Crystal; Case; Theory; Remark; EB(Hf 4f7/2) (adsorbate-free surface E_vac = 0, calibrated to one experimental line) [eV]
clean monoclinic HfO2(001) slab; "surface Hf atom (bonded to 6 O, and to Cl of the adsorbate; 1.1 Å below the adsorbate-free surface's top heavy atom) beside reacted SiMe3Cl (split into C3H9Si (on O) and Cl (on Hf)), adsorbate coverage of 0.95 per nm²"; HSE06 ΔSCF on r²SCAN+rVV10 geometries; "its lab check passed, but had no case like this; the surface is metastable, as it has a lower form; its calibration, in a metal, may not carry over; other products may be lower; less sure for a transition metal in a compound"; 21.99